First-principles data

the reaction Al(hfac)(CH3)* → Al(CH3)* + hfac* on Ru(0001), hfac: hexafluoroacetylacetonate; rev-vdW-DF2 (remark: this method missed its lab check); barrier height from the adsorbed reactant to the transition state: 1.18 eV
the reaction SiN* → N* + Si* on Mo(110); r2SCAN+rVV10//rev-vdW-DF2 (remark: the same calculation in rev-vdW-DF2 missed its lab check); barrier height from the adsorbed reactant to the transition state: 0.30 eV